First-principles data

HSE06@PBE gives AlBN2 (Cm) a calculated band gap of 4.27 eV. PBE+D3(BJ) gives silver tetrachloroaluminate (No. 2) a calculated band gap of 2.96 eV. PBE+D3(BJ) predicts that an In2Li(0001) slab (No. 164) (21.7 Å film) has a calculated band gap of 0.00 eV. HSE gives InN4Sc3 (No. 65) a calculated band gap of 1.83 eV. HSE gives C2SiTi (No. 186) a calculated band gap of 2.00 eV. GGA-PBEsol predicts that a 2D form of MoSe4W has a calculated band gap of 1.56 eV. Experiment gives bulk PdSSe (PdS2 type) a band gap of 0.65 eV. HSE gives a PdSSe(100) slab (No. 29) (5.8 Å film) a calculated band gap of 1.50 eV. r²SCAN+rVV10 gives MgZnSSe (P3m1) a calculated band gap of 2.31 eV. When bulk CrGeTe3 (R-3) is measured, the band gap is 0.6 eV (indirect, approximate). HSEsol gives a 2D form of CrGeTe3 (No. 148) (2 layers) a calculated band gap of 0.91 eV. PBE0@PBE predicts that the (11-20) surface of CdZnS2 (P3m1) (3.9 Å film) has a calculated band gap of 4.48 eV. GGA-PBE gives Co3Ge2HfSiTi2 (No. 6) a calculated band gap of 0.00 eV. GGA-PBE gives C2TaZr (No. 166) a calculated band gap of 0.00 eV. LDA gives a 2D form of MoTe4W (No. 59) (2 layers) a calculated band gap of 0.98 eV. In experiments on bulk Si3N4 (amorphous), the band gap is 5.0 eV (298 K). HSE gives a β-silicon nitride(0001) slab (No. 176) (4.4 Å film) a calculated band gap of 2.40 eV. GGA-PBEsol predicts that AuGaTl (No. 74) has a calculated band gap of 0.00 eV. r²SCAN+D3(BJ) gives a 2D form of BiSbSeTe2 (No. 12) (2 layers) a calculated band gap of 0.66 eV.